With r²SCAN, we obtain for U3Pt3Ga8 (Imm2) a maximum on-site magnetic moment of 2.57 μ_B, a spontaneous magnetization of 0.00 T, a magnitude of the spin polarisation P at the Fermi energy of 0.0 % and an E(lowest non-FM order) − E(FM) of -56 meV per magnetic atom.

With PBE+U, we obtain for triclinic ordered FeI0.5Br1.5 (P1, #1) a magnetic moment of 0.00 Bohr magnetons per atom.